We ran r2SCAN+rVV10//rev-vdW-DF2 on Al(CH3CH(CH2)CH3)2Cp adsorbed on Al/Cu-terminated θ-CuAl2(101) (remark: the same calculation in rev-vdW-DF2 missed its lab check) and found that its formation energy relative to gas-phase Al(CH3CH(CH2)CH3)2Cp is -1.61 eV and its formation energy referenced to solid Al and gas-phase CH4 and H2 is 10.65 eV.

When a parallel bilayer of MgBr2 sliding from AbC AbC to AbC BcA stacking (sites lettered from the bottom, anions in capitals) is calculated with r2SCAN+rVV10 (remark: not checked against measurements), the Eb in AbC AbC stacking is 11.03 meV/Å^2, the sliding barrier relative to AbC AbC stacking is 11.23 meV per unit cell, the sliding barrier per area out of AbC AbC stacking is 0.888 meV/Å^2, the sliding barrier starting from the AbC BcA stacking configuration is 10.31 meV per unit cell and the peak interlayer shear stress out of AbC AbC stacking is 203 MPa.

When the reaction TiF4* → TiF3* + F* on Al-terminated Al3Ti(110) precovered with 5.7 C2H5 per nm² (1.4 nm² cell) is calculated with RPBE//rev-vdW-DF2 (remark: the barrier may be too high, as the path starts above the reactants' lowest state; the saddle has no imaginary mode on a rigid slab; the layer rearranges into a higher form than its reference, and a lower one may exist; any barrier to entering the layer is left out), the transition-state energy referenced to the vapor-phase reactant is 2.15 eV.

When a freestanding Hf0.5Zr0.5O2 membrane with (011) faces and 8 cation layers, derived from the monoclinic P21/c polymorph (Hf and Zr in alternate planes, with 1 × (O added as a peroxide) on each face per 38 Å² cell) is calculated with r2SCAN+rVV10 (remark: the same calculation in HSE06 missed its lab check; the k-mesh can miss a band edge), the ionization energy (IE) from the bulk VBM to the higher of the two faces' vacuum levels is 7.62 eV and the ionization energy from the bulk VBM at the surface with the lower vacuum level is 7.47 eV.

When a silicon–silicon defect pair (Si_Al–Si_Al) in θ-Al2O3 (charge +1, spin 1/2, on the Al site with 4 O at a mean 1.77 Å and the Al site with 4 O at a mean 1.77 Å, about Cs symmetry, nucleus: O with 2 Si at 1.73 Å and 1 Al at 1.88 Å, 1.73 Å from the atom with the most spin) is calculated with DD-PBE0 on HSE06 geometries (remark: this charge is never the stable one), the isotropic ¹⁷O hyperfine constant A_iso is -178 MHz, the A_dip(¹⁷O) (A∥ = A_iso + 2A_dip) is -18.9 MHz, the quadrupolar coupling constant χ of oxygen-17 is 4.94 MHz and the net spin within the atom's Voronoi cell is 0.127 electrons.

We ran r2SCAN meta-GGA on an O atom (bonded to 1 In and 3 Zn; 2.96 Å from the defect) at an O vacancy holding one H (charge +1; as H on metal; the missing O was bonded to 4 Zn; nearest metals Zn at 1.9 Å, Zn at 2.0 Å, Zn at 2.1 Å, Zn at 2.7 Å and Zn at 3.4 Å) in amorphous In-Zn oxide (In:Zn = 1:3) (remark: such values missed their lab check; a learned potential made the glass) and found that its ¹⁷O quadrupole coupling C_Q (eQV_zz/h) is -1.92 MHz and its ηQ is 0.43.

We ran r2SCAN meta-GGA on the Σ67 (337)[1-10] symmetric tilt grain boundary in rock-salt MgO (remark: from thin grains and few k-points, so it can be tenths of an eV off; the two grains' band edges are offset, which narrows the gap) and found that its highest occupied level relative to the bulk VBM is 0.21 eV and its lowest unoccupied level relative to the bulk conduction band minimum is -1.40 eV.

We ran PBEsol ΔSCF on r2SCAN geometries on a vacancy–hydrogen defect pair (V_Sb–H_i) in GaSb-I (charge +2, atom: Ga with 1 H at 1.59 Å and 3 Sb at 2.66 Å, 1.6 Å from the defect) (remark: such values missed their lab check, which had only other elements; one k-point can split like atoms by about 0.3 eV) and found that its Ga 2p core-level shift (CLS) referenced to the ideal bulk crystal is 0.19 eV.